{"formula": "GaAl₂P₃", "sg": "P3m1, No. 156", "case": "at the lattice parameters of GaAl₂As₃", "xc": "PBE", "hole mass (harmonic mean over directions) [m_e]": 0.225}
{"formula": "CdSnSb2", "sg": "P3m1", "case": "+3% uniaxial strain along [0001]", "xc": "PBEsol", "volume [Å³ per atom]": 34.7}
{"formula": "ordered TiCl₁.₅I₁.₅", "sg": "Amm2, No. 38", "xc": "optB88-vdW", "net magnetic moment [μB per atom]": 0.00}
{"formula": "SnGeTi2O8", "sg": "Pmmm", "case": "+1.6% uniaxial strain along [001]", "xc": "HSE06", "remark": "doubtful: it includes the strain energy of another functional's geometry", "energy relative to the unstrained cell [meV/atom]": 4.912}